Simulation summary

amorphous In2O3, In atom (bonded to 5 O at 2.07 to 2.32 Å) (the higher in coupling of 2 such), defect-free, quenched sample 2 by HSE06 on r2SCAN geometries (remark: such values missed their lab check, which had only other elements; a learned potential made the glass; the sign means little, as η is near 1) → indium-115 quadrupolar coupling C_Q 211 MHz